First-principles data

Task: estimate the r2SCAN result for the (100) face of Sn₂CGe (Pmn2₁, no. 31) (7.8-Å-thick slab).
Answer: E_surf 0.92 J/m2

Q: What does LDA give for the (100) face of D0a NbNi₃ (6.4-Å-thick slab) (remark: doubtful: it includes the strain energy of another functional's geometry)?
A: The E_surf is 2.80 J/m2.

Q: What does PBEsol+D3 give for the (11-20) face of InGaSb₂ (P3m1, no. 156) (4.5-Å-thick slab) (remark: doubtful: it includes the strain energy of another functional's geometry)?
A: The E_surf is 0.49 J/m2.

Task: estimate the PBE result for the (110) face of MgCd₂ZnS₂O₂ (Amm2, no. 38) (7.0-Å-thick slab).
Answer: E_surf 0.64 J/m2

Q: What does PBEsol give for the (11-20) surface of ferroelectric LiTaO3 (R3c) (10.3 Å film)?
A: The E_surf is 1.32 J/m2.

Task: estimate the PET-OMat-S (machine-learned potential) result for the (100) face of WGeSi (I4mm, no. 107) (8.1-Å-thick slab).
Answer: E_surf 2.16 J/m2

Q: What does PBEsol give for the (110) face of L10 NiFe (3.5-Å-thick slab)?
A: The E_surf is 2.73 J/m2.

Task: estimate the MEAM (force field) result for the (110) face of bcc Fe (4.0-Å-thick slab).
Answer: E_surf 2.34 J/m2
As measured, Fe (δ, Im-3m) has a mean surface energy of 1.91 J/m² (at melting point, in argon, zero creep).

Q: What does PBEsol give for the (001) face of HfTiO₄ (P2/c, no. 13) (7.6-Å-thick slab)?
A: The E_surf is 1.19 J/m2.

Task: estimate the PET-OMat-S (machine-learned potential) result for the (100) surface of MnFeNi2 (I-4m2) (7.1 Å film).
Answer: E_surf 2.31 J/m2

Task: estimate the LDA result for the (010) face of CdZnSb₃I (Cc, no. 9) (10.0-Å-thick slab).
Answer: E_surf 0.64 J/m2

Task: estimate the MACE-MPA-0 (machine-learned potential) result for the (101) face of BaRu₂P₂ (I4/mmm, no. 139) (11.4-Å-thick slab).
Answer: E_surf 1.28 J/m2

Task: estimate the PBEsol result for the (001) face of FeSi-type PtAl (4.9-Å-thick slab).
Answer: E_surf 1.63 J/m2

Task: estimate the SevenNet-l3i5 (machine-learned potential) result for the (010) face of M'-YTaO₄ (5.5-Å-thick slab).
Answer: E_surf 0.54 J/m2

Q: What does PBE give for the (110) face of Sb₄Se₃Te₃ (P-1, no. 2) (14.0-Å-thick slab) (remark: doubtful: it includes the strain energy of another functional's geometry)?
A: The E_surf is 0.18 J/m2.

Q: What does PBE give for the (110) face of RuIr (P4/mmm, no. 123) (11.4-Å-thick slab) (remark: doubtful: it includes the strain energy of another functional's geometry)?
A: The E_surf is 3.06 J/m2.